Relaxed structures from a DFT study of interstitial Hf at the Frank partial of interstitial type in Si (Fd-3m)

They can include metastable forms and reference structures, such as a clean host or a free molecule. Learned potentials proposed many of the starting structures, and made any amorphous part.

The defect in the dipole's cell (HfSi624), relaxed in r2SCAN:
625
Lattice="20.0514 -20.3168 -0.0005 20.2121 20.3168 -0.0013 0 0 15.3992" pbc="T T T"
Si 25.353 -12.404 0.011
Si 25.372 -10.064 0.041
Si 18.656 -9.758 0.015
Si 14.123 -9.16 0.006
Si 20.907 -9.005 0.029
Si 14.143 -6.769 0.04
Si 23.301 5.958 0.035
Si 18.801 9.019 0.028
Si 21.044 9.783 0.007
Si 14.332 10.032 0.046
Si 14.351 12.373 0.015
Si 27.656 -9.548 0.079
Si 27.668 -7.173 0.083
Si 20.944 -6.651 0.06
Si 29.961 -6.719 0.053
Si 23.227 -5.955 0.072
Si 16.379 -5.901 0.058
Si 29.975 -4.385 0.077
Si 23.293 -3.569 0.1
Si 16.392 -3.522 0.103
Si 11.808 -2.811 0.114
Si 25.597 -2.843 0.111
Si 18.669 -2.74 0.105
Si 20.925 0.39 0.124
Si 21.003 2.763 0.09
Si 27.747 3.134 0.113
Si 16.447 3.595 0.118
Si 23.265 3.578 0.071
Si 16.495 5.97 0.082
Si 9.778 6.548 0.117
Si 18.77 6.669 0.059
Si 12.048 7.112 0.1
Si 12.052 9.485 0.078
Si 18.674 -0.367 0.15
Si 25.405 -0.399 0.196
Si 14.163 2.88 0.15
Si 9.755 4.154 0.166
Si 14.176 0.463 0.263
Si 11.915 -0.299 0.418
Si 27.358 0.843 0.717
Si 8.301 -1.333 1.477
Si 6.014 -1.132 1.605
Hf 29.212 -0.673 1.63
Si 31.279 1.288 1.636
Si 5.951 1.128 1.661
Si 33.588 1.099 1.716
Si 22.088 18.356 1.745
Si 19.737 -19.147 1.773
Si 6.391 -4.753 1.845
Si 8.511 -3.627 1.841
Si 35.84 -1.959 1.789
Si 33.714 -1.159 1.758
Si 3.841 1.958 1.752
Si 37.799 1.976 1.766
Si 22.134 16.017 1.842
Si 19.94 19.16 1.772
Si 24.113 -16.06 1.875
Si 17.553 -15.999 1.857
Si 19.748 -15.203 1.868
Si 26.44 -13.257 1.935
Si 13.067 -13.215 1.882
Si 19.752 -12.871 1.903
Si 15.256 -12.238 1.898
Si 21.987 -12.142 1.917
Si 15.275 -9.877 1.928
Si 10.817 -9.546 1.895
Si 17.507 -9.02 1.943
Si 10.864 -7.174 1.888
Si 33.35 -4.771 1.909
Si 35.636 -4.265 1.881
Si 31.138 3.639 1.865
Si 6.357 4.737 1.896
Si 33.281 4.764 1.86
Si 26.641 6.288 1.936
Si 28.83 7.287 1.891
Si 22.19 9.054 1.936
Si 28.889 9.649 1.89
Si 24.413 9.926 1.919
Si 17.715 12.147 1.917
Si 24.429 12.277 1.887
Si 19.944 12.888 1.897
Si 13.268 13.221 1.942
Si 26.618 13.24 1.867
Si 19.943 15.218 1.862
Si 28.746 -10.458 2.009
Si 22.018 -9.806 1.951
Si 24.295 -9.181 1.966
Si 31.025 -7.563 2.009
Si 24.334 -6.815 1.989
Si 17.531 -6.658 1.978
Si 26.614 -6.195 2.003
Si 12.989 -6.024 1.968
Si 19.795 -5.881 1.988
Si 26.714 -3.782 2.01
Si 12.977 -3.591 2.029
Si 19.832 -3.519 2.023
Si 29.05 -3.311 1.973
Si 22.122 -2.778 2.025
Si 15.239 -2.74 2.037
Si 17.588 2.795 2.046
Si 24.401 2.824 2.005
Si 19.87 3.536 2.023
Si 26.575 3.934 1.978
Si 19.909 5.899 1.988
Si 13.112 6.185 2.03
Si 22.164 6.695 1.969
Si 15.39 6.812 2.005
Si 8.694 7.482 2.027
Si 15.417 9.173 1.974
Si 17.689 9.812 1.951
Si 10.971 10.391 2.009
Si 22.019 -0.402 2.054
Si 17.567 0.42 2.101
Si 24.223 0.413 2.063
Si 10.789 3.148 2.126
Si 13.071 3.783 2.067
Si 15.305 -0.347 2.162
Si 10.877 0.714 2.421
Si 27.394 0.906 3.198
Si 8.825 -0.064 3.34
Si 5.033 -1.919 3.551
Si 7.148 1.597 3.581
Si 34.635 1.928 3.621
Si 20.75 -18.341 3.7
Si 32.582 -1.637 3.714
Si 2.878 -1.152 3.661
Si 36.851 -1.149 3.702
Si 30.943 0.069 3.687
Si 2.838 1.159 3.676
Si 36.797 1.165 3.68
Si 18.937 18.354 3.702
Si 20.824 -15.999 3.788
Si 23.041 -15.262 3.802
Si 16.455 -15.231 3.785
Si 16.429 -12.906 3.819
Si 23.077 -12.949 3.839
Si 18.644 -12.096 3.83
Si 11.963 -10.21 3.821
Si 7.576 -7.678 3.802
Si 9.715 -6.527 3.806
Si 5.186 -4.206 3.761
Si 9.733 -4.14 3.79
Si 32.268 -3.929 3.84
Si 27.778 3.17 3.831
Si 7.44 3.88 3.818
Si 29.952 4.248 3.794
Si 34.495 4.224 3.775
Si 29.986 6.622 3.806
Si 32.128 7.747 3.808
Si 27.739 10.28 3.824
Si 21.054 12.122 3.826
Si 16.625 12.946 3.84
Si 23.263 12.939 3.811
Si 16.657 15.26 3.807
Si 23.229 15.258 3.773
Si 18.867 16.011 3.784
Si 25.357 -12.395 3.86
Si 25.378 -10.053 3.889
Si 18.66 -9.753 3.864
Si 27.663 -9.529 3.927
Si 14.126 -9.156 3.856
Si 20.912 -8.999 3.878
Si 27.674 -7.146 3.929
Si 14.146 -6.766 3.889
Si 20.951 -6.643 3.908
Si 16.383 -5.898 3.907
Si 23.238 -5.946 3.915
Si 23.314 -3.557 3.938
Si 25.627 -2.821 3.926
Si 25.473 -0.364 3.912
Si 23.281 3.574 3.943
Si 16.496 5.97 3.933
Si 23.31 5.954 3.904
Si 18.772 6.669 3.913
Si 25.523 6.882 3.908
Si 18.801 9.019 3.879
Si 25.56 9.252 3.866
Si 12.05 9.487 3.934
Si 21.045 9.783 3.861
Si 14.331 10.033 3.898
Si 14.351 12.374 3.868
Si 29.955 -6.627 3.951
Si 29.963 -4.254 3.96
Si 16.398 -3.519 3.953
Si 11.807 -2.811 3.965
Si 18.679 -2.737 3.954
Si 18.704 -0.365 4.023
Si 20.97 0.388 4.011
Si 21.019 2.762 3.954
Si 14.165 2.88 4.001
Si 16.449 3.596 3.971
Si 9.754 4.155 4.016
Si 9.777 6.549 3.967
Si 12.047 7.114 3.952
Si 14.176 0.463 4.115
Si 28.771 -0.726 4.177
Si 11.914 -0.299 4.27
Si 8.295 -1.332 5.327
Si 6.008 -1.131 5.454
Si 5.945 1.129 5.511
Si 31.51 1.42 5.521
Si 19.738 -19.143 5.622
Si 35.895 -1.969 5.64
Si 33.798 -1.131 5.615
Si 33.769 1.136 5.578
Si 3.835 1.959 5.601
Si 37.801 1.979 5.618
Si 22.086 18.361 5.597
Si 19.939 19.164 5.625
Si 24.111 -16.059 5.724
Si 17.55 -15.995 5.707
Si 19.746 -15.202 5.716
Si 13.084 -13.192 5.731
Si 15.269 -12.223 5.748
Si 10.815 -9.563 5.748
Si 10.864 -7.185 5.74
Si 6.39 -4.751 5.697
Si 35.644 -4.266 5.734
Si 8.509 -3.626 5.692
Si 31.172 3.707 5.709
Si 6.356 4.739 5.745
Si 33.304 4.8 5.708
Si 28.888 9.616 5.747
Si 24.427 12.283 5.747
Si 19.943 12.889 5.747
Si 26.616 13.243 5.722
Si 19.945 15.219 5.711
Si 22.133 16.022 5.691
Si 26.44 -13.254 5.784
Si 19.753 -12.87 5.752
Si 21.988 -12.142 5.766
Si 15.283 -9.866 5.778
Si 22.018 -9.806 5.8
Si 24.295 -9.18 5.815
Si 17.513 -9.012 5.793
Si 24.328 -6.814 5.84
Si 17.539 -6.65 5.827
Si 12.988 -6.029 5.818
Si 19.805 -5.873 5.836
Si 33.355 -4.766 5.763
Si 19.912 5.898 5.842
Si 26.701 6.105 5.815
Si 22.167 6.692 5.829
Si 28.835 7.24 5.75
Si 22.191 9.052 5.792
Si 15.418 9.173 5.823
Si 17.688 9.813 5.801
Si 24.409 9.934 5.787
Si 17.715 12.147 5.767
Si 13.271 13.226 5.795
Si 28.746 -10.451 5.857
Si 31.025 -7.547 5.868
Si 26.609 -6.195 5.853
Si 26.658 -3.777 5.881
Si 12.977 -3.595 5.879
Si 19.848 -3.509 5.868
Si 22.146 -2.775 5.869
Si 15.241 -2.742 5.886
Si 22.179 -0.396 5.91
Si 24.462 0.393 5.928
Si 17.592 2.793 5.898
Si 24.461 2.789 5.86
Si 19.876 3.534 5.878
Si 26.702 3.675 5.87
Si 13.069 3.78 5.915
Si 13.112 6.181 5.878
Si 15.389 6.812 5.855
Si 8.694 7.487 5.875
Si 10.97 10.401 5.861
Si 28.975 -3.317 6.003
Si 15.306 -0.349 6.013
Si 17.569 0.417 5.954
Si 10.787 3.148 5.975
Si 10.873 0.713 6.27
Si 29.005 -0.956 6.489
Si 8.82 -0.063 7.189
Si 30.964 0.048 7.325
Si 5.029 -1.915 7.403
Si 7.143 1.598 7.431
Si 32.615 -1.619 7.534
Si 2.874 -1.149 7.514
Si 2.833 1.162 7.528
Si 34.702 1.944 7.515
Si 20.744 -18.34 7.556
Si 20.821 -15.998 7.638
Si 16.458 -15.224 7.638
Si 5.184 -4.202 7.611
Si 9.733 -4.144 7.639
Si 36.863 -1.148 7.569
Si 36.844 1.166 7.559
Si 34.501 4.235 7.633
Si 27.789 12.631 7.649
Si 23.226 15.266 7.623
Si 18.873 16.012 7.634
Si 18.946 18.354 7.563
Si 23.039 -15.262 7.652
Si 16.432 -12.903 7.67
Si 23.076 -12.949 7.689
Si 25.356 -12.395 7.71
Si 18.645 -12.096 7.681
Si 11.961 -10.227 7.674
Si 25.377 -10.053 7.74
Si 18.657 -9.755 7.715
Si 14.124 -9.162 7.706
Si 20.907 -9.006 7.728
Si 14.147 -6.77 7.739
Si 9.715 -6.532 7.655
Si 32.277 -3.909 7.687
Si 7.438 3.881 7.667
Si 29.956 4.18 7.663
Si 23.325 5.929 7.75
Si 29.981 6.572 7.666
Si 25.554 6.819 7.742
Si 32.122 7.725 7.66
Si 18.799 9.02 7.728
Si 25.576 9.211 7.704
Si 21.041 9.785 7.71
Si 14.331 10.032 7.746
Si 27.741 10.268 7.673
Si 21.052 12.124 7.675
Si 14.354 12.373 7.717
Si 16.627 12.945 7.691
Si 23.257 12.95 7.662
Si 16.665 15.258 7.657
Si 27.663 -9.529 7.777
Si 27.67 -7.145 7.784
Si 20.94 -6.655 7.759
Si 29.957 -6.646 7.825
Si 23.221 -5.968 7.771
Si 16.384 -5.899 7.756
Si 23.27 -3.589 7.802
Si 16.402 -3.52 7.8
Si 25.559 -2.888 7.82
Si 11.807 -2.814 7.814
Si 18.685 -2.739 7.799
Si 21.021 0.38 7.838
Si 21.04 2.754 7.799
Si 27.9 2.827 7.781
Si 14.163 2.877 7.848
Si 23.314 3.547 7.791
Si 16.447 3.595 7.818
Si 16.495 5.969 7.781
Si 9.776 6.549 7.815
Si 18.769 6.67 7.761
Si 12.046 7.109 7.797
Si 12.052 9.481 7.777
Si 29.981 -4.275 7.894
Si 25.549 -0.461 7.903
Si 18.736 -0.367 7.855
Si 9.752 4.155 7.865
Si 14.173 0.46 7.962
Si 11.912 -0.301 8.118
Si 27.811 0.281 8.127
Si 8.295 -1.333 9.175
Si 6.008 -1.13 9.304
Si 31.415 1.336 9.291
Si 5.941 1.13 9.362
Si 33.698 1.131 9.397
Si 19.749 -19.143 9.492
Si 6.389 -4.752 9.543
Si 8.509 -3.626 9.54
Si 35.876 -1.964 9.497
Si 33.774 -1.132 9.468
Si 3.829 1.958 9.455
Si 37.817 1.981 9.497
Si 22.132 16.028 9.542
Si 22.086 18.365 9.454
Si 19.939 19.165 9.488
Si 24.109 -16.06 9.574
Si 17.55 -15.993 9.561
Si 19.746 -15.202 9.569
Si 26.438 -13.257 9.634
Si 13.079 -13.209 9.584
Si 19.752 -12.871 9.603
Si 15.263 -12.231 9.599
Si 21.988 -12.144 9.617
Si 15.279 -9.873 9.628
Si 10.814 -9.569 9.597
Si 17.508 -9.018 9.643
Si 10.864 -7.19 9.589
Si 33.364 -4.765 9.603
Si 35.65 -4.266 9.581
Si 31.179 3.644 9.566
Si 6.354 4.737 9.595
Si 33.296 4.78 9.569
Si 28.835 7.222 9.599
Si 22.191 9.048 9.633
Si 28.889 9.603 9.595
Si 17.687 9.813 9.649
Si 24.412 9.925 9.614
Si 17.716 12.147 9.617
Si 24.428 12.277 9.583
Si 19.942 12.891 9.596
Si 13.273 13.225 9.641
Si 26.616 13.241 9.566
Si 19.946 15.221 9.562
Si 28.746 -10.457 9.707
Si 22.016 -9.809 9.651
Si 24.293 -9.185 9.668
Si 31.034 -7.582 9.716
Si 24.322 -6.821 9.695
Si 17.532 -6.656 9.678
Si 26.605 -6.212 9.715
Si 12.988 -6.031 9.667
Si 19.796 -5.882 9.689
Si 26.643 -3.8 9.746
Si 12.978 -3.596 9.727
Si 19.832 -3.518 9.724
Si 22.123 -2.788 9.733
Si 15.242 -2.742 9.732
Si 17.593 2.792 9.741
Si 24.47 2.753 9.719
Si 19.877 3.531 9.715
Si 26.736 3.593 9.722
Si 19.911 5.896 9.684
Si 26.717 6.051 9.661
Si 13.112 6.176 9.723
Si 22.168 6.687 9.665
Si 15.388 6.81 9.702
Si 8.692 7.483 9.724
Si 15.418 9.17 9.671
Si 10.975 10.376 9.707
Si 28.93 -3.196 9.819
Si 22.144 -0.41 9.778
Si 17.577 0.416 9.785
Si 24.416 0.353 9.815
Si 10.786 3.147 9.823
Si 13.068 3.778 9.762
Si 15.311 -0.349 9.852
Si 10.871 0.713 10.117
Si 28.8 -0.745 10.218
Si 8.822 -0.063 11.036
Si 30.845 0.038 11.126
Si 5.034 -1.915 11.253
Si 7.145 1.597 11.278
Si 34.633 1.924 11.35
Si 20.749 -18.341 11.422
Si 32.528 -1.619 11.354
Si 2.88 -1.15 11.368
Si 36.845 -1.15 11.424
Si 2.837 1.161 11.388
Si 36.794 1.163 11.406
Si 18.932 18.354 11.42
Si 20.822 -15.999 11.49
Si 23.04 -15.263 11.503
Si 16.452 -15.232 11.493
Si 23.075 -12.951 11.54
Si 16.426 -12.909 11.521
Si 18.64 -12.101 11.532
Si 11.959 -10.23 11.523
Si 9.714 -6.531 11.502
Si 5.184 -4.203 11.459
Si 9.734 -4.143 11.486
Si 32.273 -3.919 11.517
Si 7.438 3.88 11.516
Si 29.944 4.158 11.508
Si 34.494 4.221 11.49
Si 29.984 6.557 11.515
Si 32.119 7.72 11.51
Si 25.57 9.221 11.533
Si 27.739 10.27 11.514
Si 21.052 12.124 11.522
Si 27.788 12.632 11.494
Si 16.629 12.943 11.541
Si 23.256 12.951 11.499
Si 16.665 15.257 11.507
Si 23.226 15.266 11.468
Si 18.872 16.011 11.486
Si 25.355 -12.399 11.561
Si 25.376 -10.057 11.591
Si 18.653 -9.76 11.565
Si 27.663 -9.54 11.629
Si 14.121 -9.165 11.556
Si 20.902 -9.012 11.579
Si 27.669 -7.161 11.636
Si 14.144 -6.773 11.589
Si 20.934 -6.661 11.611
Si 29.949 -6.645 11.625
Si 23.215 -5.975 11.625
Si 16.38 -5.902 11.607
Si 21.023 2.755 11.642
Si 23.293 3.552 11.622
Si 23.316 5.934 11.589
Si 16.493 5.969 11.628
Si 18.767 6.67 11.605
Si 25.542 6.834 11.555
Si 12.05 7.097 11.646
Si 18.798 9.019 11.575
Si 12.058 9.462 11.622
Si 21.04 9.785 11.553
Si 14.333 10.027 11.594
Si 14.358 12.369 11.562
Si 29.974 -4.269 11.666
Si 23.26 -3.599 11.659
Si 16.394 -3.523 11.652
Si 25.549 -2.9 11.687
Si 11.808 -2.813 11.661
Si 18.673 -2.741 11.653
Si 18.705 -0.369 11.703
Si 20.974 0.381 11.683
Si 27.88 2.8 11.693
Si 14.162 2.879 11.695
Si 16.445 3.595 11.662
Si 9.752 4.153 11.714
Si 9.777 6.546 11.665
Si 25.506 -0.475 11.794
Si 14.173 0.461 11.804
Si 11.913 -0.301 11.962
Si 27.762 0.223 12.14
Si 8.301 -1.331 13.024
Si 31.326 1.328 13.115
Si 6.014 -1.131 13.155
Si 5.952 1.129 13.213
Si 33.621 1.123 13.244
Si 19.722 -19.145 13.341
Si 35.824 -1.961 13.339
Si 33.703 -1.141 13.295
Si 3.844 1.958 13.306
Si 37.78 1.975 13.344
Si 22.087 18.359 13.303
Si 19.94 19.162 13.336
Si 24.111 -16.06 13.425
Si 17.549 -15.999 13.411
Si 19.745 -15.205 13.419
Si 13.072 -13.212 13.434
Si 15.258 -12.235 13.449
Si 10.813 -9.563 13.444
Si 10.862 -7.186 13.437
Si 33.359 -4.775 13.442
Si 6.391 -4.75 13.391
Si 35.642 -4.268 13.426
Si 8.511 -3.625 13.388
Si 31.153 3.646 13.425
Si 6.356 4.735 13.445
Si 33.285 4.773 13.421
Si 28.833 7.237 13.438
Si 28.887 9.615 13.439
Si 24.403 9.943 13.443
Si 24.424 12.289 13.422
Si 19.944 12.888 13.447
Si 26.616 13.245 13.411
Si 19.944 15.218 13.414
Si 22.133 16.02 13.393
Si 26.439 -13.259 13.484
Si 19.75 -12.873 13.453
Si 21.986 -12.145 13.468
Si 15.276 -9.876 13.478
Si 22.016 -9.81 13.501
Si 24.293 -9.186 13.518
Si 17.506 -9.02 13.493
Si 31.034 -7.595 13.525
Si 24.327 -6.821 13.545
Si 17.529 -6.658 13.528
Si 12.986 -6.03 13.517
Si 19.793 -5.883 13.54
Si 26.655 3.711 13.515
Si 19.905 5.9 13.53
Si 26.684 6.129 13.486
Si 22.159 6.695 13.505
Si 22.187 9.055 13.477
Si 15.418 9.171 13.522
Si 17.689 9.811 13.5
Si 10.976 10.368 13.538
Si 17.716 12.146 13.468
Si 13.271 13.216 13.482
Si 28.746 -10.463 13.557
Si 26.612 -6.211 13.563
Si 26.686 -3.799 13.587
Si 12.975 -3.595 13.577
Si 19.826 -3.519 13.575
Si 29.01 -3.271 13.611
Si 22.114 -2.785 13.585
Si 15.236 -2.742 13.584
Si 22.082 -0.406 13.619
Si 17.552 0.418 13.632
Si 24.323 0.382 13.638
Si 17.583 2.794 13.589
Si 24.424 2.783 13.559
Si 19.865 3.537 13.561
Si 13.071 3.779 13.615
Si 13.113 6.179 13.579
Si 15.39 6.81 13.553
Si 8.693 7.479 13.575
Si 15.295 -0.348 13.701
Si 10.789 3.147 13.673
Si 10.878 0.713 13.967
Si 28.737 -0.962 14.259
Si 8.828 -0.065 14.888
Si 30.847 -0.023 14.942
Si 5.038 -1.919 15.102
Si 7.153 1.596 15.131
Si 32.528 -1.671 15.235
Si 2.885 -1.152 15.214
Si 2.841 1.158 15.228
Si 34.575 1.914 15.202
Si 20.753 -18.342 15.256
Si 20.823 -16.001 15.338
Si 16.451 -15.236 15.34
Si 7.575 -7.675 15.342
Si 5.187 -4.207 15.309
Si 9.733 -4.139 15.336
Si 36.826 -1.153 15.258
Si 36.751 1.161 15.256
Si 34.491 4.216 15.335
Si 23.23 15.257 15.321
Si 18.865 16.011 15.335
Si 18.919 18.354 15.259
Si 23.04 -15.265 15.353
Si 23.073 -12.953 15.389
Si 16.424 -12.912 15.37
Si 18.639 -12.1 15.381
Si 11.96 -10.216 15.373
Si 9.714 -6.526 15.351
Si 32.261 -3.97 15.366
Si 7.441 3.881 15.367
Si 29.935 4.221 15.36
Si 29.982 6.606 15.367
Si 25.508 6.902 15.384
Si 32.123 7.738 15.359
Si 25.553 9.266 15.369
Si 27.737 10.284 15.359
Si 21.055 12.121 15.373
Si 16.625 12.946 15.39
Si 23.263 12.939 15.355
Si 16.656 15.26 15.357
